Calculated properties

compound  symmetry  case  method  remark  result
Li2CdZnP2  R3m  neutral P vacancy (next to 1 Cd, 4 Li and 3 Zn), 24-atom cell, from the pure elements  PBE  doubtful  E_form 2.53 eV
Ga₂AlN₂P  Cm  neutral P self-interstitial (Pᵢ), cell size N_atoms = 24  PBEsol  -  largest displacement of a host atom 0.761 angstrom